First-principles data

At the HSE level, CdAs₂ (cadmium diarsenide) (I4₁22, #98) (under biaxial strain of +2% in the (110) plane) shows a strain normal to the (110) plane of -1.086 %.

According to GAM, ordered PdS₀.₅Se₀.₅ (P4̄m2, #115) has a bulk modulus of 69 GPa.

According to GGA-PBEsol, Cd₆S₂SeTe₃ (P3m1, #156) (under biaxial strain of -1.6% in the (101̄0) plane) has a calculated band gap of 0.00 eV.

According to r2SCAN-L, FePdAl₂ (P4/mmm, #123) has a calculated band gap of 0.00 eV.

According to SevenNet-l3i5 (machine-learned potential), Cs3RbO2 (P-4m2) has a volume of 31.0 Å³/atom.

At the r²SCAN level, ScAgHfSe₄ (Imma, #74) shows a density of 6.129 g/cm³, a mean distance to the nearest neighbour of 2.625 Å, a lattice constant a of 7.864 Å, a lattice constant b of 7.951 Å, a lattice constant c of 11.22 Å and a mean distance from the Ag site to its 4 nearest neighbours of 2.604 Å.

At the SCAN level, Ca2MnI6 (R-3) shows a largest spin moment on one atom of 4.395 μB.

According to PET-OMat-S (machine-learned potential), Au5Zn (P-62m) has a formation energy of -0.09 eV/atom.